Simulation summary

α-PbO2-type TiO2 with 1 Al for Ti and 1 F for O in 16 formula units, lowest arrangement found, stress-free / LDA (remark: the same calculation in r2SCAN+rVV10 missed its lab check; these methods wrongly put other TiO2 phases below rutile; the α-PbO2-type cell's phonons weren't tested) / total energy with respect to the rutile phase: -19.0 meV per formula unit
anatase cell of 16 TiO₂ units with 1 La and 1 Ta occupying Ti positions, energetically preferred among sampled configurations, mechanically free / PBEsol (remark: the same calculation in r2SCAN+rVV10 missed its lab check; the rutile cell is partly reconstructed; the rutile cell can't hold a distortion that may lower it; these methods wrongly put other TiO2 phases below rutile) / total energy with respect to the rutile phase: -59.2 meV per formula unit
Ge-substituted anatase TiO₂ (4 Ge on Ti sites per 8 formula units), 1 SQS cell, stress = 0 / HSE06 on r2SCAN+rVV10 geometries (remark: the same calculation in r2SCAN+rVV10 missed its lab check; these methods wrongly put other TiO2 phases below rutile) / total energy with respect to the rutile phase: 28.6 meV per formula unit
TiO₂ in the α-PbO₂ structure with 1 Ti replaced by C in a cell of 8 formula units, under stress-free conditions / r2SCAN+rVV10 (remark: this method missed its lab check; these methods wrongly put other TiO2 phases below rutile; the α-PbO2-type cell's phonons weren't tested) / total energy with respect to the rutile phase: 24.3 meV per formula unit
α-PbO₂-structured TiO₂ with 2 Ti replaced by La and 2 O replaced by Cl in a cell of 8 formula units, energetically preferred among sampled configurations, mechanically free / HSE06 on r2SCAN+rVV10 geometries (remark: the same calculation in r2SCAN+rVV10 missed its lab check; the rutile cell is probably only metastable; the rutile cell is partly reconstructed; the α-PbO2-type cell is partly reconstructed; these methods wrongly put other TiO2 phases below rutile; the α-PbO2-type cell's phonons weren't tested) / total energy with respect to the rutile phase: -104.4 meV per formula unit
anatase TiO2 with 3 Sc for Ti and 1 interstitial Sc in 16 formula units, lowest arrangement found, stress-free / LDA (remark: the same calculation in r2SCAN+rVV10 missed its lab check; the rutile cell can't hold a distortion that may lower it; these methods wrongly put other TiO2 phases below rutile) / total energy with respect to the rutile phase: -13.6 meV per formula unit
anatase cell of 16 TiO₂ units with 1 Mg and 2 Ta occupying Ti positions, energetically preferred among sampled configurations, mechanically free / PBEsol (remark: the same calculation in r2SCAN+rVV10 missed its lab check; the rutile cell can't hold a distortion that may lower it; these methods wrongly put other TiO2 phases below rutile) / total energy with respect to the rutile phase: -47.7 meV per formula unit
α-PbO2-type TiO2 with 1 Be for Ti and 2 Sb for Ti in 8 formula units, lowest arrangement found, stress-free / r2SCAN+rVV10 (remark: this method missed its lab check; the rutile cell is partly reconstructed; the α-PbO2-type cell is partly reconstructed; these methods wrongly put other TiO2 phases below rutile; the α-PbO2-type cell's phonons weren't tested) / total energy with respect to the rutile phase: -0.2 meV per formula unit
Hf-substituted anatase TiO₂ (2 Hf on Ti sites per 8 formula units), 1 SQS cell, stress = 0 / LDA (remark: the same calculation in r2SCAN+rVV10 missed its lab check; these methods wrongly put other TiO2 phases below rutile) / total energy with respect to the rutile phase: -38.2 meV per formula unit
α-PbO₂-structured TiO₂ with 1 Ti replaced by Mg and 2 O replaced by F in a cell of 16 formula units, energetically preferred among sampled configurations, mechanically free / LDA (remark: the same calculation in r2SCAN+rVV10 missed its lab check; these methods wrongly put other TiO2 phases below rutile; the α-PbO2-type cell's phonons weren't tested) / total energy with respect to the rutile phase: -20.7 meV per formula unit
Si-substituted anatase TiO₂ (1 Si on Ti sites per 8 formula units), under stress-free conditions / HSE06 on r2SCAN+rVV10 geometries (remark: the same calculation in r2SCAN+rVV10 missed its lab check; these methods wrongly put other TiO2 phases below rutile) / total energy with respect to the rutile phase: -78.4 meV per formula unit
α-PbO2-type TiO2 with 4 F for O and 1 Ti vacancy in 16 formula units, lowest arrangement found, stress-free / PBEsol (remark: the same calculation in r2SCAN+rVV10 missed its lab check; these methods wrongly put other TiO2 phases below rutile; the α-PbO2-type cell's phonons weren't tested) / total energy with respect to the rutile phase: -15.9 meV per formula unit